Calculated properties

HSE06 run on 4H-SiC in P63mc, Be–S complex (Be_{Si}–S_{C}), 4H polytype, charge +1, spin 1/2, on the hexagonal site of Si and the quasi-cubic site of C, about C1 symmetry, nucleus: S with 1 Be at 2.09 Å and 3 Si at 2.17 to 2.19 Å, part of the defect, 3.08 Å from the atom with the most spin (remark: the isotropic part lacks core polarization) finished: smallest-magnitude principal value of the ³³S hyperfine tensor = 1.23 MHz, sulfur-33 hyperfine interaction principal value of second-largest magnitude = 1.35 MHz, sulfur-33 hyperfine interaction principal value of greatest magnitude = 10.9 MHz
HSE06 run on monoclinic Ga2O3, S–vacancy complex (S_{O}–Vac_{O}), charge +1, spin 1/2, on the O site with 3 Ga at a mean 1.91 Å and the O site with 3 Ga at a mean 1.91 Å, about C1 symmetry, nucleus: S with 3 Ga at 2.19 to 2.37 Å, part of the defect, 2.78 Å from the atom with the most spin (remark: this charge is never the stable one; the isotropic part lacks core polarization) finished: smallest-magnitude principal value of the ³³S hyperfine tensor = 55.1 MHz, sulfur-33 hyperfine interaction principal value of second-largest magnitude = 55.7 MHz, sulfur-33 hyperfine interaction principal value of greatest magnitude = 73.4 MHz